1. RbKS in No. 129: DFT-LDA calculated VBM–CBM gap 1.85 eV
2. NbMo₅ in No. 65: HSE06 hybrid DFT calculated VBM–CBM gap 0.00 eV
3. YTlGeI₆ in No. 149: r²SCAN+SOC V/N 43.7 A^3/atom
4. InGaSTe₂ in No. 9: PET-OMat-S (machine-learned potential) V/N 33.0 A^3/atom
5. CaY₂SnN in No. 123: PET-MAD-S 1.6 (machine-learned potential) isotropic shear modulus μ (Hill approximation) 60.63 GPa, Young's modulus (Voigt–Reuss–Hill average) 144.2 GPa, C11 162.4 GPa, C12 51.52 GPa, C13 34.95 GPa, C33 133.9 GPa
6. SrFeCoSi2 in I-4m2, +2.25% biaxial strain in the (001) plane, other dimensions held: HISS N(E) within ~0.2 eV of EF 0.259 states/eV per atom, energy relative to the unstrained structure 15.63 meV per atom, mean in-plane stress σ∥ (positive = tensile) 6.393 GPa
7. Ca₂Rh₃P in No. 166: r2SCAN meta-GGA V/N 16.7 A^3/atom
8. CaMgBiI in R-3m: rVV10 bulk modulus B 24 GPa
9. Cu₂GaZn₃ in No. 115, on the lattice of Cu2GaAl3: r2SCAN meta-GGA mean distance to the closest neighbouring atom 2.478 angstrom, ⟨dNN⟩ (Zn site, 4-fold coordination) 2.483 angstrom
10. NaInZrF₆ in No. 149: r²SCAN+SOC calculated direct band gap 4.593 eV
11. Sr2Cu2Al in Immm, on the lattice of Sr2Zn2Al: r2SCAN meta-GGA calculated VBM–CBM gap 0.00 eV
12. Ca2MgPAs in Cmc21, +2.4% biaxial strain in the (010) plane: r2SCAN meta-GGA maximum first-shell Mg–neighbour separation r_max 2.740 angstrom, lattice strain perpendicular to the (010) planes -1.598 %
13. BaBeSiO₄ in No. 8: r2SCAN meta-GGA V/N 13.7 A^3/atom
14. YMoN₃ in No. 40, +0.75% biaxial strain in the (010) plane: DFT (PBEsol) (remark: without LO-TO splitting) maximum zone-center phonon frequency (no LO-TO splitting) 911 cm⁻¹
15. PbMoSe₄ in No. 88: TASK (remark: doubtful) direction-averaged hole mass mh (harmonic mean) 0.972 m_0
16. Mg₂Pb₃S₃Se₂ in No. 166: SOGGA calculated direct band gap 0.639 eV
17. Ag₂Pd₂Ni in No. 10: WC N(E) within ~0.4 eV of EF 0.930 states/eV per atom, spin polarisation of the electronic states near the Fermi level -37.01 %, highest spin magnetic moment among all atomic sites 0.649 μB
18. Nb₂Mo₅W in No. 139: LAK (remark: doubtful: it includes the strain energy of another functional's geometry) formation energy -0.05 eV/atom
19. CdZnSeTe in No. 160, +0.8% biaxial strain in the (10-10) plane: DD-RSH-CAM calculated VBM–CBM gap 1.66 eV
20. V4Ta in R-3m: r2SCAN meta-GGA (remark: doubtful) basal-plane ρe-ph at 300 K 47.99 μΩ cm, ρph(300 K) along c 47.55 μΩ cm, electron-phonon coupling constant λ 1.581, electron mean free path λ (300 K) 1.244 nm
21. ScSeO₃Cl in No. 11: DFT (PBEsol) formation energy -1.96 eV/atom
22. Cu₄Sn₂S₂Te₃Se in No. 1: MACE-MPA-0 (machine-learned potential) bulk modulus B 44 GPa
23. Hf₂TiSe₄S₂ in No. 12: r²SCAN+D3(BJ) formation energy -1.57 eV/atom
24. CdMn2NAs in Cmcm: HSE06 hybrid DFT calculated VBM–CBM gap 0.00 eV